Simulation summary

DFT (PBE) predicts that HgZn7S8 (Pm) has an average bond length from S to its 4 closest atoms of 2.390 angstrom.